{"formula": "silver copper chloride (Ag₂Cu₂Cl₇)", "sg": "C2/m", "xc": "r2SCAN+rVV10", "formation enthalpy [eV atom⁻¹]": -0.63}